{"formula": "Zr3RhCu2Al3", "sg": "#189", "xc": "DFT-r2SCAN", "bulk modulus B [GPa]": 140}
{"formula": "RbGe2VCl8", "sg": "#2", "xc": "r2SCAN+U+rVV10", "μ_V [μ_B]": 1.74}
{"formula": "Si(NH3)2F4", "sg": "#14", "xc": "r2SCAN+rVV10", "average QTAIM atomic volume of Si [Å³]": 2.5, "average QTAIM atomic volume of N [Å³]": 14.8, "average QTAIM atomic volume of H [Å³]": 2.9, "average QTAIM atomic volume of F [Å³]": 15.0}
{"formula": "MgBe2Se3", "sg": "#9", "xc": "DFT-r2SCAN", "CB effective mass m_e* at 35° from the a* direction [m_e]": 0.32, "electron effective mass along the b axis [m_e]": 0.34, "effective mass of electrons at an angle of 35° to the crystallographic c axis [m_e]": 0.58}
{"formula": "RhPt6In", "sg": "#12", "xc": "DFT-r2SCAN", "magnetic moment per atom [μB per atom]": 0.2}
{"formula": "SmYbS3", "sg": "Cmcm", "xc": "DFT-r2SCAN", "formation energy [eV per atom]": -2.2}
{"formula": "La3CmO4Cl4", "sg": "#25", "xc": "DFT-r2SCAN", "largest sphere-integrated spin magnetic moment [μ_B]": 6.37}
{"formula": "YVSe4", "sg": "P-1", "xc": "r2SCAN+rVV10", "V_zz(Y) [×10²¹ V/m²]": 2.96, "asymmetry parameter η of the Y EFG tensor": 0.84, "V_zz(V) [×10²¹ V/m²]": -2.57, "asymmetry parameter η of the V EFG tensor": 0.49, "V quadrupolar coupling constant C_Q (absolute value) [MHz]": 3.23, "highest ν_NQR(V) [MHz]": 0.675}
{"formula": "Mg2Cu6Ga5", "sg": "#200", "xc": "DFT-r2SCAN", "mean Bader charge on magnesium atoms [e]": 1.60, "mean Bader charge on copper atoms [e]": -0.46, "mean Bader charge on gallium atoms [e]": -0.09}
{"formula": "Ca2CuAl7", "sg": "#115", "xc": "DFT-r2SCAN", "unscreened Drude plasma energy [eV]": 4.25, "lowest principal unscreened plasma frequency [eV]": 1.76, "lowest-energy plasmon [eV]": 13.53, "percentage of solar radiation absorbed by an opaque slab [%]": 39, "daylight transmission at 10 nm thickness [%]": 14, "width of the hyperbolic region [eV]": 0.23}
{"formula": "CoRh5Ga4", "sg": "#123", "xc": "r2SCAN + SOC", "orbital magnetic moment of cobalt with spins along c [μ_B]": 0.099, "orbital moment μ_L of Co for spins parallel to the a axis [μ_B]": 0.088}
{"formula": "LiPb2IrO6", "sg": "#146", "xc": "DFT-r2SCAN", "density of states at the Fermi energy including spin-orbit interaction [per eV per atom]": 0.38}
{"formula": "YIn2Sn", "sg": "I-4m2", "xc": "DFT-r2SCAN", "average QTAIM atomic volume of Y [Å³]": 17.3, "average QTAIM atomic volume of In [Å³]": 26.5, "average QTAIM atomic volume of Sn [Å³]": 29.9}
{"formula": "Nb2Mo2C3", "sg": "#12", "xc": "DFT-r2SCAN", "Im ε_inter at ħω = 0.5 eV": 49, "Im ε_inter at ħω = 0.75 eV": 40, "Im ε_inter at ħω = 1 eV": 44, "Im ε_inter at ħω = 1.25 eV": 40, "Im ε_inter at ħω = 1.5 eV": 32, "Im ε_inter at ħω = 2 eV": 27}
{"formula": "BaCa2Ag2", "sg": "#36", "xc": "DFT-r2SCAN", "V_zz(Ba) [×10²¹ V/m²]": -4.40, "asymmetry parameter η of the Ba EFG tensor": 0.29, "Ba quadrupolar coupling constant C_Q (absolute value) [MHz]": 25.1, "highest ν_NQR(Ba) [MHz]": 12.7}
{"formula": "K2AgNpCl8", "sg": "P2/m", "xc": "r2SCAN+rVV10", "energy above the ground-state hull [meV per atom]": 79, "E_coh [eV per atom]": 3.50, "calculated density [g/cm3]": 3.26, "formation energy per atom including spin-orbit coupling [eV per atom]": -1.795}
{"formula": "Ni5Zn2As", "sg": "I4/mmm", "xc": "DFT-r2SCAN", "elastic tensor component C11 [GPa]": 246, "elastic tensor component C12 [GPa]": 141, "elastic tensor component C13 [GPa]": 164, "elastic tensor component C33 [GPa]": 228, "elastic tensor component C44 [GPa]": 88.5, "elastic tensor component C66 [GPa]": 91.3}
{"formula": "CoRuAlSi", "sg": "#47", "xc": "DFT-r2SCAN", "formation energy [eV per atom]": -0.6}
{"formula": "SrZn2GaSi", "sg": "#107", "xc": "DFT-r2SCAN", "real part of the dielectric constant at a wavelength of 633 nm": 6.1, "imaginary part of the dielectric constant at a wavelength of 633 nm": 20}
{"formula": "SrRu2Ga2C", "sg": "#123", "xc": "DFT-r2SCAN", "V_zz(C) [×10²¹ V/m²]": 3.62, "asymmetry parameter η of the C EFG tensor": 0.00}
{"formula": "TlAgFe2Br8", "sg": "C2/m", "xc": "r2SCAN+U+rVV10", "formation energy [eV per atom]": -0.6}
{"formula": "NaNiZr2F11", "sg": "#12", "xc": "r2SCAN+U", "effective hole mass parallel to a [m_e]": 11, "hole effective mass along b [m_e]": 20}
{"formula": "Y3Ga3Ge2", "sg": "Cmcm", "xc": "DFT-r2SCAN", "average QTAIM atomic volume of Y [Å³]": 17.1, "average QTAIM atomic volume of Ga [Å³]": 23.0, "average QTAIM atomic volume of Ge [Å³]": 25.9}
{"formula": "Au4In3Sb3", "sg": "#156", "xc": "DFT-r2SCAN", "density of states at the Fermi energy including spin-orbit interaction [per eV per atom]": 0.33}
{"formula": "La2Fe2O3S2", "sg": "I4/mmm", "xc": "GW (G0W0 from r2SCAN)", "calculated direct gap E_g^dir [eV]": 1.32, "calculated E_gap with SO coupling [eV]": 1.31, "VBM quasiparticle weight Z": 0.62, "quasiparticle weight at the conduction band minimum": 0.66}
{"formula": "Na2NpPuN4", "sg": "#10", "xc": "DFT-r2SCAN", "formation energy [eV per atom]": -1.1}
{"formula": "TlNiRhCl6", "sg": "#149", "xc": "r2SCAN+U+rVV10", "magnitude of the Ni spin magnetic moment with spin-orbit coupling [μ_B]": 1.67}
{"formula": "Ca2CuZn2P3", "sg": "#194", "xc": "DFT-HSE06", "calculated direct gap E_g^dir [eV]": 1.28, "calculated E_gap with SO coupling [eV]": 0.86}
{"formula": "Ca2Cu4GaSi3", "sg": "#115", "xc": "DFT-r2SCAN", "optical reflectivity R at 450 nm [%]": 39, "optical reflectivity R at 550 nm [%]": 57, "optical reflectivity R at 633 nm [%]": 58, "optical reflectivity R at 650 nm [%]": 59}
{"formula": "Sr2CdBr6", "sg": "#147", "xc": "r2SCAN+rVV10", "density of states effective mass for electrons [m_e]": 0.43, "effective density of states in the conduction band at 300 K [per cm³]": 7.1e+18, "energy separation between the two lowest conduction bands [eV]": 1.92, "hole mass [m_e]": 3.0, "hole DOS effective mass [m_e]": 5.9, "300 K effective density of valence-band states N_V [per cm³]": 3.6e+20}
{"formula": "NpP2O7", "sg": "Pa-3", "xc": "DFT-HSE06", "calculated direct gap E_g^dir [eV]": 3.86}
{"formula": "HfZrAu2Ge4", "sg": "P4mm", "xc": "DFT-r2SCAN", "DOS at E_F [per eV per atom]": 0.38}